Simulation summary

* tetragonal SnSi<sub>2</sub>Ge<sub>3</sub> in I-4m2: GFN1-xTB (tight binding) bulk modulus 73 GPa
* tetragonal Cu<sub>3</sub>Ir in I4/mmm: PET-MAD-S 1.6 (machine-learned potential) bulk modulus 190 GPa